Calculated properties

- interstitial O near the interface of SiO₂ on the polar faces of 4H-SiC, C-face (0001̄) 4H-SiC/a-SiO₂ interface 2, 0.6 Å on the SiO₂ side, bonded to 2 Si in the 0 state and to 2 Si in the -2 state: DFT-HSE06 (remark: one site in one model; its rebonding leaves an atom further out short of a bond; the defect moves or rebonds away from this site) total spin magnetic moment (q = -2) 0.00 μB, O–Si bond length, the shortest bond of the O atom, in charge state -2 1.597 Å, intrinsic atomic orbital charge, O atom, q = -2 -0.92 e